Simulation summary

AgBi<sub>6</sub>O<sub>4</sub>(PO<sub>4</sub>)<sub>4</sub> in P-1 was studied in r²SCAN, where its mean Bader atomic volume of silver equals 15.5 Å^3, its mean Bader atomic volume of bismuth equals 18.6 Å^3, its mean Bader atomic volume of phosphorus equals 2.8 Å^3 and its mean Bader atomic volume of oxygen equals 14.1 Å^3.